| crystal | space group | functional | C11 [GPa] | C12 [GPa] | C13 [GPa] | C22 [GPa] | C23 [GPa] | C33 [GPa] |
|---|---|---|---|---|---|---|---|---|
| SnAlInF6 | Cm | r2SCAN+rVV10 and r2SCAN | 72.7 | 47.1 | 10.8 | 41.0 | 17.1 | 24.4 |